Calculated properties

| Compound | Case | Theory | Remark | Net Co growth per cycle (300 °C) [atoms/nm²] | Net Si growth per cycle (300 °C) [atoms/nm²] | Net Co growth per cycle (400 °C) [atoms/nm²] | Net Si growth per cycle (400 °C) [atoms/nm²] |
|---|---|---|---|---|---|---|---|
| thermal ALD process for CoSi2 with CoH(PF3)4 as the first precursor and Si3H8 as the second reactant on Co- and Si-co-terminated CoSi2(110) | doses: 10 Pa for 2 s then 100 Pa for 10 s, with 5 s purges | a mean-field microkinetic model on optB88-vdW//rev-vdW-DF2 (worse than guessing on published processes) | this model missed its lab check; growth from the precursor alone may be false; some by-products' volatility is assumed; no growth of CoSi2; that may be false, as this functional puts deposition too far uphill; not yet steady | 0.0086 | 0.017 | 0.033 | 0.066 |